Computed values

| Formula | Space group | Case | Functional | Result |
|---|---|---|---|---|
| CdCu2SiS4 | Pmn2_1 | substitutional Zr impurity at the Cu site, x_Zr = 25% | r²SCAN | computed E_LUMO − E_HOMO 0.000 eV |
| Al4AuCuSc6 | I4/mmm | - | HSE06 | volume per atom 19.0 Å3/atom |
| geikielite (MgTiO3) | R-3 | Au substituting for Mg, 1 in 8 | r²SCAN | cell spin magnetic moment 1 Bohr magnetons; largest on-site spin moment 0.496 Bohr magnetons |
| SnAgBa | P4/nmm | - | GGA-PBEsol | average DOS within approximately ±0.4 eV of the Fermi level 0.646 states/eV per atom |
| VTi2Hf2N5 | R-3m | - | BEEF-vdW | average DOS within approximately ±0.4 eV of the Fermi level 0.493 states/eV per atom |
| BaScCuSe3 | P21/m | (010) surface, 8.0 Å film | HSE06 | mean distance to the closest neighbouring atom 2.578 Å; vertical distance between the film's topmost and bottommost nuclei 6.888 Å; shortest interatomic distance d_min 2.366 Å |
| Sr4Pd8In3Ga | Fmm2 | - | r²SCAN | volume per atom 23.4 Å3/atom |
| Pd3Mg9Sr | P-1 | neutral Pd vacancy defect (next to 8 Mg and 2 Pd), 26 atoms per supercell, pure elements as reference | GGA-PBEsol | defect formation energy 2.43 eV |